| compound | case | method | remark | result |
|---|---|---|---|---|
| a-Al2O3 with an OH site density of 7.2 sites/nm² | reaction O-[C3H7Cl2Si]* + MoO2Cl2 → O-MoOCl2(O[C3H7Cl2Si])* at a full inhibitor layer of trichloro(propyl)silane (bound by Si(nPr)Cl3 + H* → SiC3H7Cl2* + HCl; 2.7 per nm²), less one molecule per cell,, at a gas pressure of 10 Pa, in a 1.11 nm² simulation cell | transition-state theory on HSE06-D3(BJ)//r2SCAN+rVV10 | not checked against measurements; from a constrained structure, not a true saddle; one patch of a glass that a learned potential made; the product can fall back, so it assumes a further step that takes 1 s; the slab has a lower form; with estimated vibrations | log10 of the net rate per site in s⁻¹ at 250 °C, ignoring competing reactions -4.3; log10 of the net rate per site in s⁻¹ at 400 °C, ignoring competing reactions -6.6; log10 of the net rate per site in s⁻¹ at 550 °C, ignoring competing reactions -8.0 |
| hydroxylated monoclinic ZrO2(-111), with 4.5 bridging OH per nm², carrying the product of O-H* + RuO4 → O-RuO3(OH)* | reaction RuO3(OH)* + H2 → (RuO3(OH)·H2)* (with its H-H bond parted), at a gas pressure of 10 Pa, in a 1.33 nm² simulation cell | transition-state theory on optB88-vdW//r2SCAN+rVV10 | not checked against measurements | log10 of the net rate per site in s⁻¹ at 150 °C, ignoring competing reactions 1.3; log10 of the net rate per site in s⁻¹ at 250 °C, ignoring competing reactions 1.6; log10 of the net rate per site in s⁻¹ at 350 °C, ignoring competing reactions 1.8; log10 of the net rate per site in s⁻¹ at 450 °C, ignoring competing reactions 1.9 |
| a-SiO2 with an OH site density of 4.1 sites/nm² | reaction O-[C8H11O2Si]* + Hf(NMe2)4 → O-Hf(NMe2)3* + [C8H11O2Si]NMe2 (Hf(NMe2)4 = tetrakis(dimethylamido)hafnium) at a full inhibitor layer of trimethoxy(phenyl)silane (bound by SiPh(OMe)3 + H* → SiC8H11O2* + CH4O; 2.1 per nm²), less one molecule per cell,, at a gas pressure of 10 Pa, in a 1.45 nm² simulation cell | transition-state theory on r2SCAN+rVV10 | not checked against measurements; from a constrained structure, not a true saddle; one patch of a glass that a learned potential made; the reference layer relaxed to a lower form; the slab has a lower form; with estimated vibrations | log10 of the net rate per site in s⁻¹ at 150 °C, ignoring competing reactions -5.8; log10 of the net rate per site in s⁻¹ at 250 °C, ignoring competing reactions -5.6; log10 of the net rate per site in s⁻¹ at 350 °C, ignoring competing reactions -5.4 |
| Cu2O(100) with 5.6 bridging OH per 100 Å² (model for the native oxide on copper) | reaction O-H* + MoCl5 → O-MoCl4* + HCl at a full inhibitor layer of (dimethylamino)trimethylsilane (bound by SiMe3(NMe2) + H* → SiC3H9* + C2H7N; 2.8 per nm²), at a gas pressure of 10 Pa, in a 1.43 nm² simulation cell | transition-state theory on rev-vdW-DF2//r2SCAN+rVV10 | not checked against measurements; an unconfirmed saddle; its electronic state is in doubt; the adsorbed precursor is ionized, so this holds only at about one per cell; with estimated vibrations | log10 of the net rate per site in s⁻¹ at 250 °C, ignoring competing reactions -15.2; log10 of the net rate per site in s⁻¹ at 400 °C, ignoring competing reactions -11.8; log10 of the net rate per site in s⁻¹ at 550 °C, ignoring competing reactions -9.6 |